DFT results

At the PET-OMAD-S (machine-learned potential) level, Cu2ZnSnSeTe3 in Cm shows a bulk modulus of 54 GPa.
At the PET-MAD-S 1.6 (machine-learned potential) level, Zn2HgCdSe4 in #6 shows a bulk modulus of 53 GPa.
At the r²SCAN level, CoIr4 in #166 shows a bulk modulus of 336 GPa.
According to MACE-MPA-0 (machine-learned potential), Sc5SbSe4 in #71 has a bulk modulus of 68 GPa.